monoclinic Fe<sub>4</sub>CoRh (C2/m) by DFT (r2SCAN) → elastic tensor component C<sub>11</sub> 290 GPa, elastic tensor component C<sub>12</sub> 154 GPa, elastic tensor component C<sub>13</sub> 134 GPa, elastic tensor component C<sub>22</sub> 282 GPa, elastic tensor component C<sub>23</sub> 159 GPa, elastic tensor component C<sub>33</sub> 294 GPa
Li2LaTcN4 (Pmn21) by DFT (r2SCAN) → electron effective mass along a 2.0 m_e, conduction-band effective mass along c 2.3 m_e, electron mass parallel to the b-axis 5.3 m_e